compound  space group  case  functional  remark  result
aluminium telluride  I4_1md, No. 109  Si(Al) center, 1 in 12  r²SCAN  doubtful: the run may have ended in a false, metastable or unconverged electronic or spin state  net spin magnetisation per cell 1 μ_B; highest spin magnetic moment among all atomic sites 0.196 μ_B
NaPbIrH6  F-43m, No. 216  Bi(Pb) center, 1 in 4  AM05  doubtful  net spin magnetisation per cell 0.174 μ_B; highest spin magnetic moment among all atomic sites 0.037 μ_B
ilmenite-type ZnSnO3  R-3  Co substituting for Sn, 1 in 8  r²SCAN  -  net spin magnetisation per cell 5 μ_B; highest spin magnetic moment among all atomic sites 3.156 μ_B
In3Al3NP5  P3m1, No. 156  Fe(Al) center (site 1 of 3), 1 in 9  PBEsol+SOC  doubtful: the moment doesn't fit the electron count, so bands are partly filled on this k-mesh  net spin magnetisation per cell 4.738 μ_B; highest spin magnetic moment among all atomic sites 3.287 μ_B; largest orbital moment magnitude on any atom 0.058 μ_B
barium titanium oxide  C222_1, No. 20  Sc(Ti) center (site 2 of 2), 1 in 6  r2SCAN+D3(BJ)  -  net spin magnetisation per cell 1 μ_B; highest spin magnetic moment among all atomic sites 0.465 μ_B
silicon dioxide  P1, No. 1  silicon-site vanadium (site 2 of 4), 1 in 16  GGA-PBEsol  -  net spin magnetisation per cell 1 μ_B; highest spin magnetic moment among all atomic sites 0.748 μ_B
MgC2  P42/mnm  Au substituting for Mg, 6.25% Au  LAK  -  net spin magnetisation per cell 1 μ_B; highest spin magnetic moment among all atomic sites 0.460 μ_B
Ca3STe2  P-3m1  neutral Li interstitial, 24-atom cell  r2SCAN50  doubtful  net spin magnetisation per cell 0.500 μ_B; highest spin magnetic moment among all atomic sites 0.011 μ_B
Ag3CuCo2Sn2  R-3m, No. 166  Pt(Cu) center, 1 in 4  HSE  doubtful  net spin magnetisation per cell 15.66 μ_B
K2SrSnCl6  R3, No. 146  Li(i)^{×} center, 30-atom cell  DFT-LDA  -  net spin magnetisation per cell 1 μ_B; highest spin magnetic moment among all atomic sites 0.238 μ_B
Mg3MoN4  Pmn2_1, No. 31  Ga(Mg) center (site 1 of 2), 1 in 12  optB88-vdW  -  net spin magnetisation per cell 1 μ_B; highest spin magnetic moment among all atomic sites 0.189 μ_B
Ca2VN3  Cmc2_1, No. 36  C(N) center (4-fold site), 1 in 18  GGA-PBEsol  -  net spin magnetisation per cell 1 μ_B; highest spin magnetic moment among all atomic sites 0.309 μ_B
YSc5AlN7  Cm, No. 8  C(N) center (site 2 of 7), 1 in 14  DFT-LDA  doubtful  net spin magnetisation per cell 0.163 μ_B; highest spin magnetic moment among all atomic sites 0.060 μ_B
ilmenite-type magnesium metatitanate  -  Ru(Ti) center, 1 in 14  mBEEF  -  net spin magnetisation per cell 1.999 μ_B; highest spin magnetic moment among all atomic sites 1.555 μ_B
MgCd3Se2Te2  Cmm2  Bi substituting for Te, 1 in 8  DFT-LDA  doubtful: the moment doesn't fit the electron count, so bands are partly filled on this k-mesh  net spin magnetisation per cell 0.532 μ_B; highest spin magnetic moment among all atomic sites 0.123 μ_B
cubic CaSiO3 perovskite  Pm-3m  Pd substituting for Ca, 1 in 8  r²SCAN  -  net spin magnetisation per cell 2 μ_B; highest spin magnetic moment among all atomic sites 1.340 μ_B
tantalum(V) oxide  Pmmn, No. 59  Pt(Ta) center, 12.5% Pt  r²SCAN  doubtful: the moment doesn't fit the electron count, so bands are partly filled on this k-mesh  net spin magnetisation per cell 0.875 μ_B; highest spin magnetic moment among all atomic sites 0.261 μ_B
Cs2ScCl5  P4/mmm, No. 123  Se(Cl) center (6-fold site), 1 in 20  AM05  -  net spin magnetisation per cell 1 μ_B; highest spin magnetic moment among all atomic sites 0.673 μ_B
theta-Al2O3  C2/m  Ag substituting for Al (6-fold site), 1 in 12  r²SCAN  -  net spin magnetisation per cell 2 μ_B; highest spin magnetic moment among all atomic sites 0.784 μ_B
CsHSe  R3m, No. 160  Sb(Se) center, 1 in 16  r2SCAN+D3(BJ)  -  net spin magnetisation per cell 1 μ_B
WMoVSe6  -  neutral Se vacancy (next to 1 V and 2 W) in a sheet, 27-atom cell  r²SCAN  -  net spin magnetisation per cell 2.999 μ_B; highest spin magnetic moment among all atomic sites 1.454 μ_B
ThNAt  P4/nmm, No. 129  Ge(N) center, 1 in 8  r2SCAN+D3(BJ)  -  net spin magnetisation per cell 1 μ_B; highest spin magnetic moment among all atomic sites 0.316 μ_B
calcite-type nickel(II) carbonate  -  O(i)^{×} center, 40-atom cell  PBEsol+U  not the ground state  net spin magnetisation per cell 16 μ_B; highest spin magnetic moment among all atomic sites 1.759 μ_B
BaGa4O7  Pmn2_1, No. 31  Zn(Ga) center (site 2 of 2), 1 in 16  r²SCAN  -  net spin magnetisation per cell 1 μ_B; highest spin magnetic moment among all atomic sites 0.301 μ_B
CsLaTe2  R-3m, No. 166  Va(La)^{×} center, 28-atom cell  r2SCAN+D3(BJ)-ATM  -  net spin magnetisation per cell 3 μ_B; highest spin magnetic moment among all atomic sites 0.344 μ_B
Li2ClBr  I-42d, No. 122  S(Cl) center, 1 in 8  r²SCAN  -  net spin magnetisation per cell 1.001 μ_B; highest spin magnetic moment among all atomic sites 0.494 μ_B
distrontium stannate  Pbam, No. 55  In(Sn) center, 1 in 4  r²SCAN  -  net spin magnetisation per cell 1 μ_B; highest spin magnetic moment among all atomic sites 0.182 μ_B
Mg2Cd3HgS6  Cm, No. 8  Sb(S) center (next to 3 Cd and 1 Mg), 1 in 18  r2SCAN+rVV10  -  net spin magnetisation per cell 1 μ_B; highest spin magnetic moment among all atomic sites 0.305 μ_B
SrV3O7  Pmmn, No. 59  Au(V) center (10-fold site), 16.7% Au  TASK  -  net spin magnetisation per cell 4 μ_B; highest spin magnetic moment among all atomic sites 1.117 μ_B
GeS2  Fdd2  Mn substituting for Ge (site 1 of 2), 1 in 12  r2SCAN+rVV10  -  net spin magnetisation per cell 3 μ_B; highest spin magnetic moment among all atomic sites 2.921 μ_B
CaLu2O4  Fd-3m, No. 227  Ca(Lu)^{×} center, 28-atom cell  r2SCAN+rVV10  -  net spin magnetisation per cell 1 μ_B; highest spin magnetic moment among all atomic sites 0.086 μ_B
2H delafossite silver aluminum oxide  -  aluminum-site vanadium, 1 in 8  r²SCAN  -  net spin magnetisation per cell 2 μ_B; highest spin magnetic moment among all atomic sites 1.612 μ_B